* ordered Mg$_{0.5}$Zn$_{0.5}$O [I-42d], (001) plane strained biaxially by +0.75%: r²SCAN-L reciprocal of the direction-averaged inverse hole effective mass 1.056 mₑ
* GePb$_2$ [P-3m1]: WC DOS near E$_F$ (about ±0.4 eV) 0.533 states/eV per atom
* Sc$_4$Ru$_3$Pd intermetallic [I4/mmm]: PET-MAD-S 1.6 (machine-learned potential) heat of formation -0.7 eV atom⁻¹
* C$_8$H$_{16}$N$_2$O$_8$S$_2$ [P-1], at 1.5 GPa: r²SCAN+D3(BJ) (remark: doubtful) average electron effective mass 3.88 mₑ
* La5Sn2O12 [C2/m]: HSE06 hybrid DFT mean atomic volume 16 Å^3/atom
* Pt3Al5 [Cmmm]: HSE06 hybrid DFT DOS near E$_F$ (about ±0.2 eV) 0.209 states/eV per atom
* yttrium titanium antimonide (Y$_5$Ti$_3$Sb$_8$) [R-3m]: r2SCAN meta-GGA mean atomic volume 27 Å^3/atom
* Ag$_4$SnBi intermetallic [F-43m]: HSE06 hybrid DFT mean atomic volume 21 Å^3/atom
* RbInBiH [P3m1]: optB88-vdW isotropic shear modulus μ (Hill approximation) 11.62 GPa, Hill-averaged Young's modulus 29.14 GPa, stiffness matrix element C11 49.46 GPa, stiffness matrix element C12 18.45 GPa, stiffness matrix element C13 10.68 GPa, stiffness matrix element C33 20.18 GPa
* Zr$_2$IrRu$_3$ intermetallic [R-3m], (0001) plane strained biaxially by +1.5%: DFT (PBEsol) (remark: doubtful: the average over energy may be far from the value at the Fermi level itself, and can even change the other way) DOS near E$_F$ (about ±0.2 eV) 1.178 states/eV per atom
* platinum selenide (Pt$_2$Se$_3$) [R-3m]: GFN1-xTB (tight binding) DOS near E$_F$ (about ±0.2 eV) 0.318 states/eV per atom
* CaSi$_4$O$_4$ [I4$_1$/amd]: HSE06 hybrid DFT mean atomic volume 21 Å^3/atom